At the r2SCAN shifted to the HSE06 gap level, GaCdTlF6 [Imma] shows a refractive index in the long-wavelength limit of 1.62, an ion-clamped dielectric constant of 2.61, a 589 nm refractive index of 1.64, a long-wavelength Δn of 0.003, a Δn(589 nm) of 0.003 and a Vd of 44.
According to r2SCAN shifted to the HSE06 gap, NpCa2NaO6 [R3] has a refractive index in the long-wavelength limit of 1.95, an ion-clamped dielectric constant of 3.80, a 589 nm refractive index of 2.01, a long-wavelength Δn of 0.027, a Δn(589 nm) of 0.029 and a Vd of 21.
According to r2SCAN shifted to the HSE06 gap, CsEuO2 [P63/mmc] has a refractive index in the long-wavelength limit of 1.90, an ion-clamped dielectric constant of 3.62, a 589 nm refractive index of 1.95, a long-wavelength Δn of 0.095, a Δn(589 nm) of 0.115 and a Vd of 25.
According to r2SCAN shifted to the HSE06 gap, HgB4O6F2 [P-1] has a refractive index in the long-wavelength limit of 1.61, an ion-clamped dielectric constant of 2.59, a 589 nm refractive index of 1.63, a long-wavelength Δn of 0.156, a Δn(589 nm) of 0.170 and a Vd of 51.
At the r2SCAN+rVV10 shifted to the HSE06 gap level, C7H5Cl5OTi [P-1] shows a refractive index in the long-wavelength limit of 1.93, an ion-clamped dielectric constant of 3.72, a 589 nm refractive index of 2.03, a long-wavelength Δn of 0.273, a Δn(589 nm) of 0.342 and a Vd of 10.
At the r2SCAN shifted to the HSE06 gap with spin–orbit coupling level, Bi2Rb3SbTe6 [C2/m] shows a refractive index in the long-wavelength limit of 3.59, an ion-clamped dielectric constant of 12.9, a 589 nm refractive index of 4.12, a long-wavelength Δn of 0.659, a Δn(589 nm) of 0.391 and an E_onset (direct absorption, α = 1/μm) of 1.09 eV.
At the r2SCAN shifted to the HSE06 gap level, Rb2Li2SrF7 [C2/m] shows a refractive index in the long-wavelength limit of 2.33, an ion-clamped dielectric constant of 5.41, a long-wavelength Δn of 1.712, a Δn(589 nm) of 1.026, an E_onset (direct absorption, α = 1/μm) of 0.99 eV and a calculated excess of the optical onset over the energy gap of 0.06 eV.
According to r2SCAN shifted to the HSE06 gap, NpTm2N4 [Pbam] has a refractive index in the long-wavelength limit of 2.70, an ion-clamped dielectric constant of 7.30, a 589 nm refractive index of 2.86, a long-wavelength Δn of 0.068, a Δn(589 nm) of 0.061 and an E_onset (direct absorption, α = 1/μm) of 2.86 eV.